With HSE06, we obtain for InGaTeS5 [P1, triclinic] (remark: doubtful: it includes the strain energy of another functional's geometry) a mixing energy relative to In2TeS5 and Ga2TeS5 in the P1 structure of -0.113 meV per atom.